Calculated properties

[HSE06 on r²SCAN geometries] amorphous-phase InGaZnO4, In atom (neighbours O at 2.09, 2.10, 2.11, 2.18 and 2.30 Å; nearest metal Ga at 2.99 Å; 5.13 Å from the defect) at an O vacancy (charge +1; the missing O was bonded to 1 In, 2 Ga and 1 Zn; nearest metals Ga at 2.0 Å, In at 2.4 Å, Ga at 2.5 Å, Ga at 2.8 Å and Zn at 2.9 Å) (remark: not checked against measurements; a learned potential made the glass; it may ionize in a larger cell; this method's Ga and In couplings were 30 to 70% too small in two measured radicals; the isotropic part lacks core polarization; this form is never the stable one in HSE06): isotropic ¹¹⁵In hyperfine coupling = 168 MHz, principal ¹¹⁵In hyperfine value (smallest in size) = 163 MHz, principal ¹¹⁵In hyperfine value (middle in size) = 163 MHz, principal ¹¹⁵In hyperfine value (largest in size) = 179 MHz